DFT results

Calculations on LiHg5O3F5 in R3m (using the LiCd5O3F5 cell parameters) with vdW-DF2 (remark: doubtful) yield an average DOS within approximately ±0.4 eV of the Fermi level of 0.102 states/eV per atom.

Calculations on TaTi2C2Si in P-6m2 (+1.6% axial strain along [11-20] at fixed cross-section) with r2SCAN yield an average DOS within approximately ±0.4 eV of the Fermi level of 0.353 states/eV per atom, a strain energy of 2.933 meV atom⁻¹ and a uniaxial stress (tension positive) of 5.081 GPa.

Calculations on WSi3C4 in P3m1 (biaxially strained by +2.25% in the (0001) plane) with SCAN yield an average DOS within approximately ±0.4 eV of the Fermi level of 0.177 states/eV per atom.

With PBEsol, we obtain for WN (tungsten mononitride) in P63mc an average DOS within approximately ±0.4 eV of the Fermi level of 0.389 states/eV per atom.

With LAK, we obtain for MgSb2 in Amm2 an average DOS within approximately ±0.4 eV of the Fermi level of 0.418 states/eV per atom.

Calculations on InBeN in P21/c (using the LiBeN cell parameters) with PBE+D4 yield an average DOS within approximately ±0.4 eV of the Fermi level of 0.136 states/eV per atom.

With PBE, we obtain for CsK2 in P63/mmc an average DOS within approximately ±0.4 eV of the Fermi level of 0.851 states/eV per atom.

With PBE+D3(BJ), we obtain for Cu6SeS5 in P3m1 an average DOS within approximately ±0.4 eV of the Fermi level of 0.335 states/eV per atom.